DFT results

- BeAs2 in C2/c, -1.6% biaxial strain in the (001) plane: MACE-MPA-0 (machine-learned potential) energy relative to the unstrained structure 3.676 meV atom⁻¹, avg. in-plane stress (+ = tension) -1.895 GPa
- As₂Mo in C2/m, -1% equibiaxial strain in (010): r²SCAN calculated band gap 0.00 eV [measured: unstrained As2Mo (C2/m): band gap = 0 eV (a metal, no gap)]
- CrMoN2 in P-3m1: r²SCAN electronic density of states near the Fermi level (within about 0.2 eV) 0.649 states/eV per atom, mean magnitude of the group velocity on the Fermi surface 4.475 10⁵ m/s
- CoFeHf₂ in P4/mmm: MACE-MPA-0 (machine-learned potential) second-order elastic constant C44 64.99 GPa, Poisson's ratio (Voigt–Reuss–Hill average) 0.289, longitudinal sound velocity vl (polycrystalline) 4.305 km s⁻¹, polycrystalline shear wave velocity 2.345 km s⁻¹, Debye temperature from elastic constants 312.8 K
- Ba₂F₂MgSe₂ in P4̄m2: GGA-PBEsol static dielectric constant κ 10.8
- H₆MnNaRb₂ in P3̄m1: BEEF-vdW heat of formation -0.12 eV/atom
- CoMoNbTi in Imm2: r²SCAN cell length a 3.211 Å, b 4.254 Å, c 8.782 Å, mass per unit volume 8.185 g/cm^3, mean NN distance 2.665 Å
- Pb3Zn3S2Se4 in P3m1: GGA-PBEsol average volume per atom 27.8 Å³/atom
- AgIn₅ in P4/mmm: HSE calculated band gap 0.00 eV
- Lu₂S₃ in Pnma: HSE06+D3(BJ) calculated band gap 1.46 eV [measured: Lu2S3 (corundum, R-3c): band gap = 3.18 eV]
- Bi₂Ni₉Zn in P4/mmm: GGA-PBEsol heat of formation 0.03 eV/atom
- Rb2TeBr2Cl2I2 in C2/m: HSE calculated smallest direct gap 2.867 eV, mh* (harmonic average over directions) 1.263 m_0
- AsBa₂N₄V in P4mm, at the lattice parameters of Ba₂SbVN₄: MS2 electronic density of states near the Fermi level (within about 0.2 eV) 0.175 states/eV per atom
- AlAs₂Ga₂P in P3m1, under 3 GPa: mTASK mh* (harmonic average over directions) 0.231 m_0
- Co10NiPtAl4 in Imm2, -1.5% uniaxial strain along [100]: GGA-PBEsol cell length a 4.941 Å, b 8.175 Å, c 8.910 Å, mass per unit volume 8.777 g/cm^3, mean NN distance 2.429 Å, min. Ni–1NN distance 2.449 Å
- FeGa₅La in P4/mmm: PET-OMat-S (machine-learned potential) (remark: not the ground state; without LO-TO splitting) highest Γ-point phonon frequency 233 cm^-1
- AlGaO₃ in C2/c, -0.8% equibiaxial strain in (001): SOGGA mh* (harmonic average over directions) 1.963 m_0
- Cl₃K in R3̄m: G0W0+BSE EB of the lowest-lying direct exciton 3.659 eV, excitation energy of the lowest-lying bright excitonic state 4.885 eV
- S₆SrW₂ in C2/m: GGA-PBEsol (remark: doubtful: two programs disagree under PBEsol) mh* (harmonic average over directions) 0.579 m_0
- CaCo₃NbTa in I4/mmm: GGA-PBEsol mass per unit volume 8.696 g/cm^3, mean NN distance 2.605 Å, cell length a 4.359 Å, c 19.73 Å, average distance from the Co site to its first coordination shell 2.680 Å
- AsF₃ in Ama2: HSE06+D3 cell length a 7.196 Å, mass per unit volume 3.196 g/cm^3, mean NN distance 1.748 Å
- AgAl₂Cu₃Ni₂ in R3m: SG4 electronic density of states near the Fermi level (within about 0.2 eV) 0.395 states/eV per atom
- Hf₃S₈V in R3̄m: DFT-LDA (remark: doubtful: it includes the strain energy of another functional's geometry) heat of formation -1.46 eV/atom
- Al₅As₃NSb in Cm: GGA-PBEsol heat of formation -0.30 eV/atom